DFT results

When electrons in the conduction band of BaSr(SeO<sub>4</sub>)<sub>2</sub> in R-3 is calculated with r2SCAN + SOC, the Seebeck coefficient at 300 K and a carrier concentration of 1e+18 cm⁻³ is -417 μV/K, the Seebeck coefficient at 300 K and a carrier concentration of 1e+19 cm⁻³ is -225 μV/K and the Seebeck coefficient at 300 K and a carrier concentration of 1e+20 cm⁻³ is -75 μV/K.
We ran HSE06 + SOC on electrons in the conduction band of hexagonal delafossite CuScO<sub>2</sub> and found that its Seebeck coefficient at 300 K and a carrier concentration of 1e+18 cm⁻³ is -576 μV/K, its Seebeck coefficient at 300 K and a carrier concentration of 1e+19 cm⁻³ is -379 μV/K, its Seebeck coefficient at 300 K and a carrier concentration of 1e+20 cm⁻³ is -192 μV/K and its Seebeck coefficient at 300 K and a carrier concentration of 1e+21 cm⁻³ is -74 μV/K.
We ran HSE06 + SOC on holes in the valence band of AgAsS in Pnma and found that its Seebeck coefficient at 300 K and a carrier concentration of 1e+18 cm⁻³ is 379 μV/K, its Seebeck coefficient at 300 K and a carrier concentration of 1e+19 cm⁻³ is 196 μV/K, its Seebeck coefficient at 300 K and a carrier concentration of 1e+20 cm⁻³ is 66 μV/K and its Seebeck coefficient at 300 K and a carrier concentration of 1e+21 cm⁻³ is 43 μV/K.
When holes in Cs2PaF7 in C2/c is calculated with r2SCAN + SOC (remark: The holes are so heavy that they may hop rather than move in bands, which the calculation assumes), the Seebeck coefficient at 300 K and a carrier concentration of 1e+18 cm⁻³ is 752 μV/K, the Seebeck coefficient at 300 K and a carrier concentration of 1e+19 cm⁻³ is 553 μV/K, the Seebeck coefficient at 300 K and a carrier concentration of 1e+20 cm⁻³ is 354 μV/K and the Seebeck coefficient at 300 K and a carrier concentration of 1e+21 cm⁻³ is 152 μV/K.
When electrons in the conduction band of Li<sub>6</sub>MoN<sub>4</sub> in P4<sub>2</sub>/nmc is calculated with HSE06 + SOC, the Seebeck coefficient at 300 K and a carrier concentration of 1e+18 cm⁻³ is -626 μV/K, the Seebeck coefficient at 300 K and a carrier concentration of 1e+19 cm⁻³ is -428 μV/K, the Seebeck coefficient at 300 K and a carrier concentration of 1e+20 cm⁻³ is -236 μV/K and the Seebeck coefficient at 300 K and a carrier concentration of 1e+21 cm⁻³ is -82 μV/K.
When electrons in the conduction band of layered perovskite Ca<sub>3</sub>Ti<sub>2</sub>O<sub>7</sub> is calculated with HSE06 + SOC, the Seebeck coefficient at 300 K and a carrier concentration of 1e+18 cm⁻³ is -573 μV/K, the Seebeck coefficient at 300 K and a carrier concentration of 1e+19 cm⁻³ is -375 μV/K, the Seebeck coefficient at 300 K and a carrier concentration of 1e+20 cm⁻³ is -184 μV/K and the Seebeck coefficient at 300 K and a carrier concentration of 1e+21 cm⁻³ is -36 μV/K.
We ran HSE06 + SOC on electrons in LiLa2SbO6 in P21/c and found that its Seebeck coefficient at 300 K and a carrier concentration of 1e+18 cm⁻³ is -462 μV/K, its Seebeck coefficient at 300 K and a carrier concentration of 1e+19 cm⁻³ is -267 μV/K, its Seebeck coefficient at 300 K and a carrier concentration of 1e+20 cm⁻³ is -106 μV/K and its Seebeck coefficient at 300 K and a carrier concentration of 1e+21 cm⁻³ is -21 μV/K.
When holes in the valence band of Be<sub>2</sub>SnGeP<sub>4</sub> in I-4 is calculated with HSE06 + SOC, the Seebeck coefficient at 300 K and a carrier concentration of 1e+18 cm⁻³ is 442 μV/K, the Seebeck coefficient at 300 K and a carrier concentration of 1e+19 cm⁻³ is 259 μV/K, the Seebeck coefficient at 300 K and a carrier concentration of 1e+20 cm⁻³ is 115 μV/K and the Seebeck coefficient at 300 K and a carrier concentration of 1e+21 cm⁻³ is 41 μV/K.
When electrons in the conduction band of Li<sub>2</sub>ZnSnSe<sub>4</sub> in Pc is calculated with r2SCAN + SOC, the Seebeck coefficient at 300 K and a carrier concentration of 1e+18 cm⁻³ is -358 μV/K, the Seebeck coefficient at 300 K and a carrier concentration of 1e+19 cm⁻³ is -179 μV/K, the Seebeck coefficient at 300 K and a carrier concentration of 1e+20 cm⁻³ is -107 μV/K and the Seebeck coefficient at 300 K and a carrier concentration of 1e+21 cm⁻³ is -55 μV/K.
We ran HSE06 + SOC on electrons in the conduction band of HgC<sub>4</sub>N<sub>2</sub>H<sub>4</sub>Br<sub>2</sub> in C2/m and found that its Seebeck coefficient at 300 K and a carrier concentration of 1e+18 cm⁻³ is -558 μV/K, its Seebeck coefficient at 300 K and a carrier concentration of 1e+19 cm⁻³ is -362 μV/K, its Seebeck coefficient at 300 K and a carrier concentration of 1e+20 cm⁻³ is -176 μV/K and its Seebeck coefficient at 300 K and a carrier concentration of 1e+21 cm⁻³ is -53 μV/K.
When holes in the valence band of ZnGa<sub>2</sub>TeSe<sub>3</sub> in P1 is calculated with HSE06 + SOC, the Seebeck coefficient at 300 K and a carrier concentration of 1e+18 cm⁻³ is 425 μV/K, the Seebeck coefficient at 300 K and a carrier concentration of 1e+19 cm⁻³ is 238 μV/K, the Seebeck coefficient at 300 K and a carrier concentration of 1e+20 cm⁻³ is 100 μV/K and the Seebeck coefficient at 300 K and a carrier concentration of 1e+21 cm⁻³ is 48 μV/K.
We ran HSE06 + SOC on holes in the valence band of L12 YAl<sub>3</sub> and found that its Seebeck coefficient at 300 K and a carrier concentration of 1e+18 cm⁻³ is 1 μV/K, its Seebeck coefficient at 300 K and a carrier concentration of 1e+19 cm⁻³ is 1 μV/K, its Seebeck coefficient at 300 K and a carrier concentration of 1e+20 cm⁻³ is 1 μV/K and its Seebeck coefficient at 300 K and a carrier concentration of 1e+21 cm⁻³ is 0 μV/K.
When holes in the valence band of N<sub>2</sub>H<sub>9</sub>InP<sub>2</sub>O<sub>8</sub> in Fdd2 is calculated with r2SCAN + SOC (remark: The holes are so heavy that they may hop rather than move in bands, which the calculation assumes), the Seebeck coefficient at 300 K and a carrier concentration of 1e+18 cm⁻³ is 789 μV/K, the Seebeck coefficient at 300 K and a carrier concentration of 1e+19 cm⁻³ is 590 μV/K, the Seebeck coefficient at 300 K and a carrier concentration of 1e+20 cm⁻³ is 391 μV/K and the Seebeck coefficient at 300 K and a carrier concentration of 1e+21 cm⁻³ is 187 μV/K.
We ran r2SCAN + SOC on holes in the valence band of La<sub>3</sub>InO<sub>6</sub> in Cmc2<sub>1</sub> and found that its Seebeck coefficient at 300 K and a carrier concentration of 1e+18 cm⁻³ is 692 μV/K, its Seebeck coefficient at 300 K and a carrier concentration of 1e+19 cm⁻³ is 495 μV/K, its Seebeck coefficient at 300 K and a carrier concentration of 1e+20 cm⁻³ is 301 μV/K and its Seebeck coefficient at 300 K and a carrier concentration of 1e+21 cm⁻³ is 135 μV/K.
When electrons in the conduction band of K<sub>4</sub>Be<sub>3</sub>O<sub>5</sub> in C2/c is calculated with HSE06 + SOC, the Seebeck coefficient at 300 K and a carrier concentration of 1e+18 cm⁻³ is -407 μV/K, the Seebeck coefficient at 300 K and a carrier concentration of 1e+19 cm⁻³ is -216 μV/K and the Seebeck coefficient at 300 K and a carrier concentration of 1e+20 cm⁻³ is -68 μV/K.
We ran HSE06 + SOC on electrons in In3GaF6 in Fmmm and found that its Seebeck coefficient at 300 K and a carrier concentration of 1e+18 cm⁻³ is -524 μV/K, its Seebeck coefficient at 300 K and a carrier concentration of 1e+19 cm⁻³ is -328 μV/K, its Seebeck coefficient at 300 K and a carrier concentration of 1e+20 cm⁻³ is -157 μV/K and its Seebeck coefficient at 300 K and a carrier concentration of 1e+21 cm⁻³ is -46 μV/K.
We ran HSE06 + SOC on holes in the valence band of ZrC<sub>5</sub>H<sub>5</sub>Br<sub>3</sub> in P-1 and found that its Seebeck coefficient at 300 K and a carrier concentration of 1e+18 cm⁻³ is 596 μV/K, its Seebeck coefficient at 300 K and a carrier concentration of 1e+19 cm⁻³ is 398 μV/K, its Seebeck coefficient at 300 K and a carrier concentration of 1e+20 cm⁻³ is 209 μV/K and its Seebeck coefficient at 300 K and a carrier concentration of 1e+21 cm⁻³ is 66 μV/K.
When holes in the valence band of Sr<sub>2</sub>(SeO<sub>4</sub>)F<sub>2</sub> in C2/c is calculated with r2SCAN + SOC, the Seebeck coefficient at 300 K and a carrier concentration of 1e+18 cm⁻³ is 671 μV/K, the Seebeck coefficient at 300 K and a carrier concentration of 1e+19 cm⁻³ is 472 μV/K, the Seebeck coefficient at 300 K and a carrier concentration of 1e+20 cm⁻³ is 274 μV/K and the Seebeck coefficient at 300 K and a carrier concentration of 1e+21 cm⁻³ is 86 μV/K.
When electrons in the conduction band of La<sub>3</sub>Y<sub>13</sub>O<sub>24</sub> in C2 is calculated with HSE06 + SOC, the Seebeck coefficient at 300 K and a carrier concentration of 1e+18 cm⁻³ is -421 μV/K, the Seebeck coefficient at 300 K and a carrier concentration of 1e+19 cm⁻³ is -229 μV/K, the Seebeck coefficient at 300 K and a carrier concentration of 1e+20 cm⁻³ is -77 μV/K and the Seebeck coefficient at 300 K and a carrier concentration of 1e+21 cm⁻³ is -7 μV/K.
We ran HSE06 + SOC on holes in V2MoO8 in Cmm2 and found that its Seebeck coefficient at 300 K and a carrier concentration of 1e+18 cm⁻³ is 662 μV/K, its Seebeck coefficient at 300 K and a carrier concentration of 1e+19 cm⁻³ is 464 μV/K, its Seebeck coefficient at 300 K and a carrier concentration of 1e+20 cm⁻³ is 267 μV/K and its Seebeck coefficient at 300 K and a carrier concentration of 1e+21 cm⁻³ is 84 μV/K.
When holes in RhAsS in Pca21 is calculated with HSE06 + SOC, the Seebeck coefficient at 300 K and a carrier concentration of 1e+18 cm⁻³ is 584 μV/K, the Seebeck coefficient at 300 K and a carrier concentration of 1e+19 cm⁻³ is 387 μV/K, the Seebeck coefficient at 300 K and a carrier concentration of 1e+20 cm⁻³ is 203 μV/K and the Seebeck coefficient at 300 K and a carrier concentration of 1e+21 cm⁻³ is 62 μV/K.
When electrons in GaAlP2 in I-42d is calculated with HSE06 + SOC, the Seebeck coefficient at 300 K and a carrier concentration of 1e+18 cm⁻³ is -483 μV/K, the Seebeck coefficient at 300 K and a carrier concentration of 1e+19 cm⁻³ is -288 μV/K, the Seebeck coefficient at 300 K and a carrier concentration of 1e+20 cm⁻³ is -116 μV/K and the Seebeck coefficient at 300 K and a carrier concentration of 1e+21 cm⁻³ is -33 μV/K.
When electrons in the conduction band of Sc<sub>2</sub>O<sub>3</sub> in R-3c is calculated with HSE06 + SOC, the Seebeck coefficient at 300 K and a carrier concentration of 1e+18 cm⁻³ is -747 μV/K, the Seebeck coefficient at 300 K and a carrier concentration of 1e+19 cm⁻³ is -549 μV/K, the Seebeck coefficient at 300 K and a carrier concentration of 1e+20 cm⁻³ is -352 μV/K and the Seebeck coefficient at 300 K and a carrier concentration of 1e+21 cm⁻³ is -169 μV/K.
When holes in the valence band of B1 CdO is calculated with HSE06 + SOC, the Seebeck coefficient at 300 K and a carrier concentration of 1e+18 cm⁻³ is 758 μV/K, the Seebeck coefficient at 300 K and a carrier concentration of 1e+19 cm⁻³ is 560 μV/K, the Seebeck coefficient at 300 K and a carrier concentration of 1e+20 cm⁻³ is 364 μV/K and the Seebeck coefficient at 300 K and a carrier concentration of 1e+21 cm⁻³ is 180 μV/K.